CaF2-type Ga₂Pt / the RPA on a second structure type (on r2SCAN's orbitals) / RPA relative energy of the rutile structure 193 meV/atom / unsigned energy difference vs. the rutile (C4) structure type within the RPA 193 meV/atom